Simulation summary

[MACE-MPA-0 (machine-learned potential)] trigonal CoRuCu (P3m1) (remark: without LO-TO splitting): highest phonon wavenumber at q = 0 (without LO–TO splitting) = 226 cm^-1